Simulation summary

compound	space group	theory	shear modulus of elasticity [GPa]	modulus of elasticity [GPa]
Sr3In2Ge	Cmcm	r²SCAN	23	56